Sc$_{12}$Ni$_6$Si [No. 204] | r2SCAN | shortest Ni–Ni distance: 2.37 Å | shortest Sc–Ni distance: 2.43 Å | shortest Sc–Si distance: 3.13 Å
TmRu4B4 [I41/acd] | r2SCAN | shortest B–B distance: 1.79 Å | shortest Ru–B distance: 2.12 Å | shortest Tm–Ru distance: 2.89 Å